DFT results

At the DFT-r2SCAN level, La2CoAu [R-3m] shows an unscreened Drude ħω_p of 3.33 eV, an unscreened plasma energy (minimum over polarisation directions) of 3.17 eV, a lowest plasmon energy of 11.42 eV, a −Re(ε)/Im(ε) at a wavelength of 633 nm of 0.29, a solar absorptivity of the opaque material of 38 % and a daylight transmission at 10 nm thickness of 20 %.

At the DFT-r2SCAN level, TaRhAuZn [P4mm] shows a Re εr at 633 nm wavelength of -6.4 and an ε2 at 633 nm of 20.

According to r²SCAN shifted to the HSE06 gap, PbErCuSe3 [Pnma] has a n∞ of 3.06, a high-frequency relative permittivity of 9.37, a n(589 nm) of 3.54, a long-wavelength Δn of 0.100, a double refraction for 589 nm light of 0.206 and a lowest photon energy with direct absorption coefficient α_dir ≥ 1 μm⁻¹ of 2.20 eV.

According to DFT-r2SCAN, PtAu2Sn8 [C2/m] has a reflectivity at 450 nm of 76 %, a reflectivity at 550 nm of 76 %, a reflectivity at 633 nm of 77 % and a reflectivity at 650 nm of 77 %.

According to DFT-r2SCAN, WNiP2 [P63/mmc] has a main component Vzz of the EFG tensor at P of 1.40 ×10²¹ V/m² and a ηQ(P) of 0.00.

According to DFT-r2SCAN, VNi2Ir [I-4m2] has a reflectivity at 450 nm of 74 %, a reflectivity at 550 nm of 69 %, a reflectivity at 633 nm of 65 % and a reflectivity at 650 nm of 64 %.

At the r²SCAN+rVV10 level, Tl2MgNpS4 [P2/m] shows a nearest-neighbour bond length d(Mg–S) of 2.65 Å, a nearest-neighbour bond length d(Np–S) of 2.65 Å and a nearest-neighbour bond length d(Tl–S) of 3.18 Å.

At the DFT-r2SCAN level, Ti4CrCo3 [P4/mmm] shows a heat of formation of -0.3 eV per atom.

According to DFT-r2SCAN, MnIrGe [P-62m] has a calculated band gap with SOC of 0.00 eV.

According to DFT-r2SCAN, Ba3Bi4O12 [Im-3m] has a main component Vzz of the EFG tensor at Ba of 6.72 ×10²¹ V/m², a ηQ(Ba) of 0.01, an unsigned quadrupole coupling constant (QCC) of Ba of 38.3 MHz, a maximum barium nuclear quadrupole resonance (NQR) frequency of 19.2 MHz, a main component Vzz of the EFG tensor at Bi of 10.2 ×10²¹ V/m² and a ηQ(Bi) of 0.00.

At the r²SCAN+U level, Li2VCl4 [Cmmm] shows a bandgap pressure coefficient αP of -10.9 meV/GPa, a calculated change in band gap per unit volumetric strain of 0.29 eV, a calculated V(∂Eg^dir/∂V) of 0.28 eV, a normalized volume derivative of the magnetic moment, (V/M)(dM/dV) of 0.03 and a hydrostatic bulk modulus of 26.7 GPa.

At the DFT-r2SCAN level, Ba2Au6SnSi [R-3m] shows a mean Bader effective charge QB of Ba of 1.40 e, a mean Bader effective charge QB of Au of -0.74 e, a mean Bader effective charge QB of Sn of 0.41 e and a mean Bader effective charge QB of Si of 1.25 e.

At the DFT-r2SCAN level, Hf2AuC [R-3m] shows a hyperbolic spectral bandwidth Δ(ħω) of 0.00 eV and an interband ε2 averaged over 800–2500 nm of 31.

According to DFT-r2SCAN, TlLu2CuS4 [Cmcm] has a mean Bader atomic volume of thallium of 27.3 Å^3, a mean Bader atomic volume of lutetium of 13.9 Å^3, a mean Bader atomic volume of copper of 12.7 Å^3 and a mean Bader atomic volume of sulfur of 26.9 Å^3.

At the DFT-r2SCAN level, Au2Zn7 [P-3m1] shows a mean Bader effective charge QB of Au of -0.94 e and a mean Bader effective charge QB of Zn of 0.27 e.

According to DFT-r2SCAN, Ta3Nb2B6 [Cmmm] has an unscreened Drude ħω_p of 5.22 eV, an unscreened plasma energy (minimum over polarisation directions) of 4.99 eV, a lowest plasmon energy of 23.17 eV, a −Re(ε)/Im(ε) at a wavelength of 633 nm of 0.05, a solar absorptivity of the opaque material of 40 % and a daylight transmission at 10 nm thickness of 25 %.